amorphous TiSi2O6, one Ne atom, at one cell's bottleneck, in a ring of 3 Ti, 4 Si and 7 O atoms, centred 2.22 Å from the nearest atom of the undisturbed glass, closest contact Ne to O 2.40 Å | rev-vdW-DF2 on r2SCAN+rVV10 geometries (remark: not checked against measurements; a learned potential made the glass; counted from a lower form of the glass) | barrier to diffusion (highest point of the easiest path through the glass, relative to the lowest site) 0.65 eV
second TS of aqueous Si–O bond scission by the HF/H$_3$O⁺ pair in Si(OH)$_3$-OSi(OH)$_2$F (a molecular model of SiO$_2$), 3 further explicit waters, etchant at 1 mol/L, its parts already together, associative path; at this point: H transfer | ωB97M-V/SMD//B3LYP-D4 | Si-O Wiberg bond order (bond to the leaving group) 0.41 | intrinsic atomic orbital charge on the central Si 1.95 e | intrinsic atomic orbital charge on the leaving O -0.91 e
O$_3$ adsorbed on a bare TiC(100) slab, coverage 0.82 per nm², reacted: split into 3 × O (on C and Ti), 2 O-O bonds opened | vdW-DF2 (remark: the same calculation in r2SCAN+rVV10 missed its lab check; other products may be lower) | reactive adsorption energy from the gas (negative if exothermic) -8.94 eV
Ge3≡Ge• dangling bond near the GeO$_2$/Ge(001) interface, 1.5 Å into the Ge from interface 2, total charge 0, reaction: Ge• + H2O → Ge-OH + H | r2SCAN meta-GGA (remark: one path at one site in one model; not checked against measurements) | energy of the initial state relative to the neutral dangling bond alone and H2O in the gas -0.20 eV
bare WC(0001), ending in W, ordered monolayer of the amine C10H6F17N (R-NH2 → RNH2*, R = 1H,1H,2H,2H-perfluorodecyl), 2.73 molecules per nm², 1 per cell | r2SCAN+rVV10 on rev-vdW-DF2 geometries (remark: this kind of calculation missed its lab check; such changes were mostly too negative) | change in work function on coating -1.33 eV
Si dangling bond (backed by three O) with added CH3 near the interface of SiO2 on Si0.75Ge0.25(110) strained to Si, 4.3 Å into the amorphous SiO2 from interface 2 | HISS (remark: one site in one model; shallow levels aren't counted; a lower structure may be missing) | stable charge across the gap of Si0.75Ge0.25 0.00 e
Ir(100) surface reaction Ir(cod)* → Ir* + cod*, cod: 1,5-cyclooctadiene | r2SCAN+rVV10//rev-vdW-DF2 (remark: this method puts whole depositions too far uphill) | reaction energy (each species adsorbed separately) 0.44 eV
Ga replacing Si near the interface of an amorphous SiO$_2$ layer on amorphous InGaZnO$_4$, 5.7 Å into the amorphous SiO2 from interface 1, at a site bonded to 4 O | TASK (remark: one site in one model; shallow levels aren't counted) | stable charge across the gap of amorphous InGaZnO4 -1 e
cluster of 3 Sn atoms on Si(111) with each top Si atom bonded to one CH$_3$, lowest form found, unreacted with the surface | r2SCAN+rVV10 (remark: this method missed its lab check; may include a change of the surface itself) | binding energy per atom against isolated adatoms (positive if bound) 1.58 eV | energy to detach one atom as an isolated adatom 2.70 eV | binding energy per atom against free atoms (positive if bound) 2.00 eV
α-cristobalite SiO$_2$(101) slab with single (Q3) silanols at a coverage of 4.9 nm⁻², reacted Zr(OiPr)4 (turned into C12H29O4Zr (with H from the slab, on O)), coverage 0.61 per nm² | r2SCAN on r2SCAN+rVV10 geometries (remark: other products may be lower) | shift of the vacuum level by the adsorbate (relative to the adsorbate-free surface) -0.21 eV
I elimination from adsorbed SiH$_2$I$_2$ to adsorbed SiH$_2$I on Si-terminated NbSi$_2$(10$\bar{1}$2) already carrying 5.2 I/nm², 1.53 nm² cell | harmonic transition-state theory on optB88-vdW//rev-vdW-DF2 (remark: the same calculation in rev-vdW-DF2 missed its lab check on clean surfaces' barriers; a lower path, on which other bonds change too, may exist) | log10 of the reaction probability per collision from the gas (300 °C, if the layer doesn't block it) -8.3
gaseous Mo(NtBu)2F2, name: bis(tert-butylimido)difluoromolybdenum | binary-encounter-Bethe (BEB) theory on G0W0 levels//ωB97X-D3(BJ) (remark: not checked against measurements) | total electron-impact ionization cross section at 70 eV 33.4 Å² | total electron-impact ionization cross section at 100 eV 33.1 Å² | total electron-impact ionization cross section at 200 eV 27.0 Å² | total electron-impact ionization cross section at 500 eV 16.2 Å² | total electron-impact ionization cross section at 1000 eV 9.91 Å²